Computed values

When the reaction Ru(CH2CHCHCH2)(PhEt)* → Ru(CH2CHCHCH)(PhEt)* + H* on Ru(0001) precovered with 10.1 H per nm² (1.59 nm² cell, PhEt: ethylbenzene) is calculated with rev-vdW-DF2 (remark: this method missed its lab check on clean surfaces' barriers; the barrier may be far too high, as the path may not begin at the reactant's lowest pose; the search may have missed a lower arrangement of the layer), the ETS − EIS, with the adsorbed reactant as initial state is 1.00 eV, the transition-state energy referenced to the vapor-phase reactant is -1.84 eV and the ETS(covered) − ETS(clean), both relative to the gas phase is 1.07 eV. When bis(ethylcyclopentadienyl)ruthenium adsorbed on a full inhibitor layer of octylphosphonic acid (bound by OctPO3H2 + OH* → PC8H18O3* + H2O; 0.7 per nm²) on methylated amorphous SiO2 (a model of SiOCH), with 2.8 Si-CH3 and 1.4 OH per nm² (1.45 nm² cell) is calculated with rev-vdW-DF2//r2SCAN+rVV10 (remark: not checked against measurements; one patch of a glass that a learned potential made; the slab may have a lower form), the adsorption energy of the intact molecule, negative when bound is -0.82 eV. We ran LAK + defect scattering theory on a Ti substitutional on Al (Ti_Al) in Al3 Ru2 (I4/mmm) (aluminum site, Wyckoff 2a) (remark: not checked against measurements) and found that its Tr(Δρ0)/(3c) (c → 0) is 25.8 μΩ cm per at.%. We ran RPBE//rev-vdW-DF2 on SiF3I on Si-terminated RhSi(011) in the MnP structure, indexed with b < a < c (remark: the same calculation in rev-vdW-DF2 missed its lab check) and found that its surface binding energy of the adsorbate, Eb (negative if bound) is 0.21 eV and its energy of formation from HF(g), SiH4(g), HI(g) and H2(g) is -3.77 eV. We ran r2SCAN+rVV10 on the reaction PhCOOH → C7H5O2* + H* (by O-H scission; PhCOOH = benzoic acid) on amorphous Al2O3 surface with an OH density of 7.2 nm⁻² (1.11 nm² periodic slab model) (remark: this method missed its lab check on barriers; includes a surface proton's move; one patch of a glass that a learned potential made; other bonds change too; the slab has a lower form) and found that its energy barrier with respect to the adsorbed state is 0.30 eV. When the reaction Si2H6* → 2 SiH3* on Si-terminated tetragonal MoSi2(112) precovered with 16.9 Si per nm² (1.24 nm² cell) is calculated with RPBE//rev-vdW-DF2 (remark: not checked against measurements; the surface itself rearranges; the layer rearranges into a lower form than its reference; the layer has a lower arrangement that the search missed), the ΔrE for separately adsorbed species is -1.74 eV. We ran ωB97X-D3(BJ) on gaseous Rh(CH2CHCH2)(CO) and found that its electric dipole moment is 1.87 D. When Si-alloyed polar Pca2₁ HfO2 with Si on 6.25% of cation sites (lattice-matched to the polar phase's (111) plane under -1% biaxial strain, own minimum-energy orientation, cation disorder from a single Hf30Si2O64 SQS) is calculated with HSE06 on r2SCAN+rVV10 geometries (remark: not checked against measurements), the shift of the highest occupied level from its position in the polar Pca2_1 film, using anion alignment is 0.00 eV and the CBM position referenced to the CBM of the polar Pca21 film, using anion alignment is 0.00 eV. When In(CH3)3 adsorbate on the bare Al(111) surface (adsorbed as the whole molecule, 0.91 per square nanometre) is calculated with r2SCAN+rVV10 (remark: at best metastable, as a reacted form is lower in r2SCAN+rVV10), the surface distortion energy is 0.00 eV, the adsorbate distortion energy is 0.32 eV, the interaction energy (E_int) of the distorted fragments, adsorbate and surface is -1.08 eV and the change in nonlocal dispersion energy on adsorption is -0.36 eV. When the gas-phase dissociation In(MeCp) → In + MeCp is calculated with PBE0-D3(BJ)//ωB97X-D3(BJ) (remark: not checked against measurements), the D_0 is 2.99 eV. When the attack of aqueous F⁻ that breaks the Si–Si bond of the SiGe cluster model SiH2(OH)-Si(GeH3)3 (associative pathway, 3 additional explicit waters, etchant concentration 1 mol/L) is calculated with ωB97M-V/C-PCM//B3LYP-D4 (remark: this method missed its lab check), the ΔG‡ at 25 °C (maximum rise in G from the reactants or any prior minimum) is 36.9 kJ mol⁻¹ and the common logarithm of the transition-state theory (TST) rate per bond per second in 1 molar etchant at 25 °C is 6.3. When the reaction SiCl3OC(CH3)(CHC(CH3)(O))* → SiCl2OC(CH3)(CHC(CH3)(O))* + Cl* on Co/Si-terminated CoSi(100) is calculated with r2SCAN+rVV10//rev-vdW-DF2 (remark: the same calculation in rev-vdW-DF2 missed its lab check; a lower, chelated state may have been missed; the slab's lower magnetic state isn't used), the ETS − EIS, with the adsorbed reactant as initial state is 0.74 eV. When the reaction SiH3N(CH3)2* → N(CH3)2* + SiH3* on Si-terminated TiSi(210) (axes b < c < a) is calculated with harmonic transition-state theory on optB88-vdW//rev-vdW-DF2 (remark: the same calculation in rev-vdW-DF2 missed its lab check on barriers), the base-10 logarithm of the forward reaction rate constant in s⁻¹ at 200 °C is 7.7, the base-10 logarithm of the forward reaction rate constant in s⁻¹ at 300 °C is 8.6, the base-10 logarithm of the forward reaction rate constant in s⁻¹ at 400 °C is 9.3, the log10(k_rev/s⁻¹) at 300 °C, per site at unit coverages is 9.3 and the log10 γ at 300 °C, γ = reaction probability per gas-surface collision is 0.0. When polar orthorhombic (Pca21) HfO2 with Al on 12.5% of the cation sites and Nb on 12.5% of the cation sites (stress-free, one quasi-random Hf24Al4Nb4O64 cell) is calculated with DFT-LDA (remark: not checked against measurements; uncertain, as one strain is very soft), the VRH bulk modulus is 188 GPa and the Hill-averaged shear modulus is 97 GPa. When the reaction Ti(CH3CH(CH2)CH3)Cl3* → Ti(CH3C(CH2)CH3)Cl3* + H* on Al-terminated γ-TiAl(110) is calculated with optB88-vdW//rev-vdW-DF2 (remark: the same calculation in rev-vdW-DF2 missed its lab check; further bonds break past the saddle), the ETS − EIS, with the adsorbed reactant as initial state is 0.73 eV. We ran harmonic transition-state theory on RPBE//rev-vdW-DF2 on SiCl4(a) → SiCl3(a) + Cl(a) on the Rh(211) facet (remark: the saddle is mainly another motion than the bond's breaking; further bonds break past the saddle) and found that its log10(k_rev/s⁻¹) at 300 °C, per site at unit coverages is -3.2 and its log10 γ at 300 °C, γ = reaction probability per gas-surface collision is -7.8. When tetrakis(tert-butoxo)hafnium adsorbed on a full inhibitor layer of trimethoxy(propyl)silane (bound by Si(nPr)(OMe)3 + H* → SiC5H13O2* + CH4O; 2.5 per nm²), less one molecule per cell, on amorphous HfO2 surface with an OH density of 6.7 nm⁻² (1.19 nm² periodic slab model) is calculated with HSE06-D3(BJ)//r2SCAN+rVV10 (remark: not checked against measurements; crowded by its periodic images; one patch of a glass that a learned potential made), the adsorption energy of the intact molecule, negative when bound is -1.21 eV. We ran transition-state theory on rev-vdW-DF2//r2SCAN+rVV10 on the reaction HfCp(OMe)3 → C8H13HfO3* + H* (by C-H scission; HfCp(OMe)3 = (cyclopentadienyl)trimethoxohafnium) at a full inhibitor layer of bis(dimethylamino)dimethylsilane (bound by SiMe2(NMe2)2 → SiC4H12N* + C2H6N*; 1.3 per nm²), less one molecule per cell, on bare W(110) (1.48 nm² cell, gas at 10 Pa) (remark: not checked against measurements; with estimated vibrations) and found that its log10 of the net rate per site in s⁻¹ at 150 °C, ignoring competing reactions is 4.1, its log10 of the net rate per site in s⁻¹ at 250 °C, ignoring competing reactions is 4.1 and its log10 of the net rate per site in s⁻¹ at 350 °C, ignoring competing reactions is 4.1. We ran r2SCAN+rVV10 on a substrate-free ZrO2 film with a thickness of 3 cation layers, cut parallel to the (001) plane of the polar Pca21 crystal (c-axis polarization, 27 Å² cell, 2 H2O added to each surface, 1 H⁺ relocated from the positively poled to the negatively poled surface) (remark: not checked against measurements; rough, as the bare film leaves this phase) and found that its total adsorption energy E_ads of H2O per cell, referenced to the clean film (negative = exothermic) is -6.250 eV. When the bcc Mo(110) / 7 atomic planes of Ta-terminated rock-salt TaN(111) / bcc Mo(110) junction (listed from the bottom up, matched at 6:5:6 surface cells, strained by up to 0.9%, each crystal's close-packed rows turned from the last one's by 19° then 19°) is calculated with LAK + Landauer transport (remark: the same calculation in r2SCAN missed its lab check on sharp joins of pure metals; an idealized interface), the area-specific resistance is 2.13 fΩ m², the electron reflection coefficient R (mean) is 70.3 % and the Landauer conductance divided by cross-sectional area is 0.3297 ×10¹⁵ S/m². When gaseous Rh(CO)(CNMe) (name: carbonyl(methyl isocyanide)rhodium) is calculated with ωB97X-D3(BJ), the Hirshfeld atomic charge of Rh is 0.00 e, the total Hirshfeld charge of the carbon monoxide ligand is -0.11 e, the Hirshfeld charge on the methyl isocyanide ligand is 0.12 e, the Rh Hirshfeld spin population is 1.02, the integrated spin density on the CO ligand (Hirshfeld partitioning) is -0.02 and the Hirshfeld spin population on the methyl isocyanide ligand is 0.00. When Ni(CH3NC(CH3)NCH2)(Me-amd) adsorbed on Al/Ni-terminated NiAl(110) (Me-amd: N,N'-dimethylacetamidinate) is calculated with RPBE//rev-vdW-DF2 (remark: the same calculation in rev-vdW-DF2 missed its lab check), the formation energy (reference phases: Ni(s), CH4(g), NH3(g), H2(g)) is 12.17 eV. When a 2-atom Sn cluster on bare NiSi(010), in the setting Pnma, whose b is the shortest axis (most stable structure found, including reactions with the surface) is calculated with RPBE (remark: the same calculation in r2SCAN+rVV10 missed its lab check; may include a change of the surface itself; it reacts with the surface, and a lower structure may well be missing; the thin slab distorts; the surface is metastable, as it has a lower form), the average adatom–adatom binding energy per atom of the cluster, isolated-adatom reference (positive = attractive) is -0.09 eV and the energy released per atom on forming the adsorbed cluster from free gas-phase atoms (positive if exothermic) is 3.52 eV. We ran ωB97M-V without VV10//ωB97X-D3(BJ) on gaseous SiMeCl2 (name: dichloro(methyl)silicon) (remark: not checked against measurements) and found that its rotationally averaged electronic polarisability in the static limit is 10.4 Å^3.